Calculated properties

formula, space group, case, functional, remark, result
Ni-Al compound NiAl, "Pm-3m, #221", Ga(Al) center, PBEsol + defect scattering theory, not checked against measurements, residual resistivity per atomic percent in the dilute limit 0.112 μΩ cm per at.%
zinc blende Si0.5Ge0.5, -, "Cd(Si) center, an ordered alloy, in its lowest form at each charge", r²SCAN, not checked against measurements, "ΔV_rel (q = -2, EF = EV) 11.6 Å³; V_rel (q = -2, EF = CBM) 17.2 Å³; gradient of formation energy against tensile biaxial strain, (001) plane, charge -2, p-type limit (EF at VBM) -79 meV/%; slope of defect formation energy vs. tensile strain, uniaxial stress along [110], charge -2, Fermi level at the valence band edge -38 meV/%"